First-principles data

1. non-crystalline Ga-Zn oxide of metal composition Ga:Zn = 1:2, Zn atom (bonded to 4 O; 2.46 Å from the defect) at interstitial H (charge -1; as a hydroxyl; nearest metals Zn at 2.2 Å, Zn at 2.4 Å, Zn at 2.5 Å, Zn at 2.6 Å and Zn at 2.7 Å): HSE06 on r²SCAN geometries (remark: such values missed their lab check; a learned potential made the glass; metals trap two of the electrons, and in HSE06 such forms are almost never as stable as charge +1; includes a lasting rearrangement of the glass) zinc-67 quadrupolar coupling C_Q 27.6 MHz
2. non-crystalline Ga-Zn oxide of metal composition Ga:Zn = 1:1, Zn atom (bonded to 4 O at 1.88 to 2.11 Å), pristine, quenched model 5: DFT (r2SCAN) (remark: such values missed their lab check; a learned potential made the glass) zinc-67 quadrupolar coupling C_Q 22.1 MHz, η_Q 0.75
3. amorphous In-Zn oxide (In:Zn = 1:2), Zn atom (bonded to 4 O; 3.57 Å from the defect) at an O vacancy holding two H (charge 0; as two H on metals; the missing O was bonded to 1 In and 3 Zn; nearest metals Zn at 1.8 Å, In at 1.8 Å, Zn at 2.2 Å, Zn at 2.7 Å and In at 3.2 Å): LAK on r²SCAN geometries (remark: such values missed their lab check; a learned potential made the glass) zinc-67 quadrupolar coupling C_Q 27.3 MHz
4. amorphous In-Zn oxide (In:Zn = 1:5), Zn atom (bonded to 4 O; 3.23 Å from the defect) at an O vacancy holding one H (charge -1; as H on metal; the missing O was bonded to 1 In and 3 Zn; nearest metals Zn at 1.6 Å, Zn at 1.9 Å, In at 2.1 Å, Zn at 2.5 Å and Zn at 3.1 Å): HSE06 on r²SCAN geometries (remark: such values missed their lab check; a learned potential made the glass; it may ionize in a larger cell; metals trap two of the electrons, and in HSE06 such forms are almost never as stable as charge +1) zinc-67 quadrupolar coupling C_Q -16.8 MHz
5. low-density amorphous InGaZnO₄ (4.75 g/cm³), Zn atom (bonded to 4 O; 3.77 Å from the defect) at an O vacancy holding one H (charge -1; as H on metal; the missing O was bonded to 3 In; nearest metals In at 1.7 Å, In at 1.7 Å, In at 2.2 Å, Zn at 3.1 Å and Zn at 3.3 Å): LAK on r²SCAN geometries (remark: such values missed their lab check; a learned potential made the glass; it may ionize in a larger cell; metals trap two of the electrons, and in HSE06 such forms are almost never as stable as charge +1) zinc-67 quadrupolar coupling C_Q 32.3 MHz
6. amorphous oxide with a metal composition of In:Ga:Zn = 5:1:6, Zn atom (bonded to 4 O; 3.32 Å from the defect) (the higher in coupling of 2 such) at an O vacancy holding one H (charge -1; as H on metal; the missing O was bonded to 2 In and 1 Ga; nearest metals Ga at 1.6 Å, In at 1.7 Å, In at 2.4 Å, Zn at 3.3 Å and Zn at 3.7 Å): DFT (r2SCAN) (remark: such values missed their lab check; a learned potential made the glass; it may ionize in a larger cell; metals trap two of the electrons, and in HSE06 such forms are almost never as stable as charge +1) zinc-67 quadrupolar coupling C_Q 29.4 MHz, η_Q 0.24
7. non-crystalline Ga-Zn oxide of metal composition Ga:Zn = 2:1, Zn atom (bonded to 4 O; 2.45 Å from the defect) at interstitial H (charge -1; as a hydroxyl; nearest metals Ga at 2.4 Å, Zn at 2.4 Å, Zn at 2.5 Å, Ga at 3.0 Å and Ga at 3.4 Å): HSE06 on r²SCAN geometries (remark: such values missed their lab check; a learned potential made the glass; metals trap two of the electrons; includes a lasting rearrangement of the glass) zinc-67 quadrupolar coupling C_Q 23.6 MHz
8. amorphous In-Ga-Zn oxide (In:Ga:Zn = 3:1:1), Zn atom (bonded to 4 O at 1.93 to 2.01 Å), defect-free, quenched sample 7: HSE06 on r²SCAN geometries (remark: such values missed their lab check; a learned potential made the glass) zinc-67 quadrupolar coupling C_Q 13.7 MHz
9. amorphous oxide with a metal composition of In:Ga:Zn = 1:1:4, Zn atom (bonded to 4 O; 2.19 Å from the defect) at an O vacancy (charge +2; the missing O was bonded to 4 Zn; nearest metals Zn at 1.9 Å, Zn at 2.0 Å, Zn at 2.2 Å, Zn at 2.5 Å and Zn at 3.4 Å): DFT (r2SCAN) (remark: such values missed their lab check; a learned potential made the glass; includes a lasting rearrangement of the glass) zinc-67 quadrupolar coupling C_Q 31.2 MHz, η_Q 0.47
10. amorphous In-Zn oxide (In:Zn = 2:1), Zn atom (bonded to 5 O; 3.87 Å from the defect) at two interstitial H from a split H2 (charge 0; as one H on metal and a hydroxyl; the metals nearest to either H are Zn at 1.6 Å, Zn at 2.4 Å, In at 2.5 Å, Zn at 2.6 Å and In at 2.7 Å): HSE06 on r²SCAN geometries (remark: such values missed their lab check; a learned potential made the glass) zinc-67 quadrupolar coupling C_Q 16.3 MHz
11. non-crystalline Ga-Zn oxide of metal composition Ga:Zn = 1:5, Zn atom (bonded to 4 O; 3.24 Å from the defect) at interstitial H (charge -1; as a hydroxyl; nearest metals Zn at 2.3 Å, Zn at 2.4 Å, Zn at 2.6 Å, Ga at 2.6 Å and Zn at 2.6 Å): DFT (r2SCAN) (remark: such values missed their lab check; a learned potential made the glass; metals trap two of the electrons, and in HSE06 such forms are almost never as stable as charge +1; includes a lasting rearrangement of the glass) zinc-67 quadrupolar coupling C_Q 15.4 MHz, η_Q 0.57
12. amorphous oxide with a metal composition of In:Ga:Zn = 1:3:6, Zn atom (bonded to 4 O at 1.97 to 2.09 Å), pristine, quenched model 7: DFT (r2SCAN) (remark: such values missed their lab check; a learned potential made the glass) zinc-67 quadrupolar coupling C_Q 23.8 MHz, η_Q 0.46
13. non-crystalline In-Zn oxide of metal composition In:Zn = 1:3, Zn atom (bonded to 4 O; 2.64 Å from the defect) at interstitial H (charge -1; as a hydroxyl; nearest metals Zn at 2.5 Å, Zn at 2.6 Å, Zn at 2.7 Å, Zn at 2.7 Å and Zn at 2.8 Å): DFT (r2SCAN) (remark: such values missed their lab check; a learned potential made the glass; it may ionize in a larger cell; metals trap two of the electrons, and in HSE06 such forms are almost never as stable as charge +1; includes a lasting rearrangement of the glass) zinc-67 quadrupolar coupling C_Q 14.6 MHz, η_Q 0.85
14. amorphous In-Ga-Zn oxide (In:Ga:Zn = 1:1:2), Zn atom (bonded to 4 O; 3.82 Å from the defect) at an O vacancy (charge +2; the missing O was bonded to 1 In and 2 Ga; nearest metals Ga at 1.8 Å, In at 2.4 Å, Ga at 2.7 Å, Ga at 3.2 Å and In at 3.6 Å): LAK on r²SCAN geometries (remark: such values missed their lab check; a learned potential made the glass) zinc-67 quadrupolar coupling C_Q 19.2 MHz
15. amorphous oxide with a metal composition of In:Ga:Zn = 2:3:1, Zn atom (bonded to 6 O; to 5 O without the defect; 2.55 Å from the defect) at interstitial H (charge -1; as a hydroxyl; nearest metals Ga at 2.4 Å, Zn at 2.6 Å, In at 2.8 Å, Ga at 3.0 Å and Ga at 3.1 Å): DFT (r2SCAN) (remark: such values missed their lab check; a learned potential made the glass; metals trap two of the electrons, and in HSE06 such forms are almost never as stable as charge +1; includes a lasting rearrangement of the glass) zinc-67 quadrupolar coupling C_Q 15.0 MHz, η_Q 0.78
16. amorphous oxide with a metal composition of In:Ga:Zn = 2:1:2, Zn atom (bonded to 4 O at 1.98 to 2.11 Å), pristine, quenched model 6: HSE06 on r²SCAN geometries (remark: such values missed their lab check; a learned potential made the glass) zinc-67 quadrupolar coupling C_Q 26.5 MHz
17. amorphous oxide with a metal composition of In:Ga:Zn = 3:2:1, Zn atom (bonded to 4 O; 3.04 Å from the defect) at interstitial H (charge -1; as a hydroxyl; nearest metals Ga at 2.5 Å, In at 2.6 Å, Zn at 2.6 Å, Zn at 3.0 Å and In at 3.1 Å): DFT (r2SCAN) (remark: such values missed their lab check; a learned potential made the glass; it may ionize in a larger cell; metals trap two of the electrons, and in HSE06 such forms are almost never as stable as charge +1; includes a lasting rearrangement of the glass) zinc-67 quadrupolar coupling C_Q 24.9 MHz, η_Q 0.89
18. amorphous oxide with a metal composition of In:Ga:Zn = 2:1:3, Zn atom (bonded to 4 O; 3.55 Å from the defect) at interstitial H (charge -1; as H on metal; nearest metals In at 1.9 Å, In at 2.0 Å, In at 3.0 Å, Zn at 3.5 Å and Zn at 3.6 Å): DFT (r2SCAN) (remark: such values missed their lab check; a learned potential made the glass; usually not the lowest form at this charge; includes a lasting rearrangement of the glass) zinc-67 quadrupolar coupling C_Q -18.9 MHz, η_Q 0.67
19. non-crystalline In-Zn oxide of metal composition In:Zn = 1:1, Zn atom (bonded to 4 O; 3.25 Å from the defect) at interstitial H (charge +1; as a hydroxyl; nearest metals In at 2.6 Å, In at 2.7 Å, In at 2.8 Å, Zn at 3.0 Å and In at 3.1 Å): DFT (r2SCAN) (remark: such values missed their lab check; a learned potential made the glass; the sign means little, as η is near 1) zinc-67 quadrupolar coupling C_Q 27.5 MHz, η_Q 0.97
20. amorphous oxide with a metal composition of In:Ga:Zn = 4:1:1, Zn atom (bonded to 5 O; 3.50 Å from the defect) at interstitial H (charge +1; as a hydroxyl; nearest metals In at 2.5 Å, In at 2.6 Å, In at 2.6 Å, In at 2.7 Å and Ga at 2.8 Å): DFT (r2SCAN) (remark: such values missed their lab check; a learned potential made the glass; the sign means little, as η is near 1) zinc-67 quadrupolar coupling C_Q -18.5 MHz, η_Q 0.99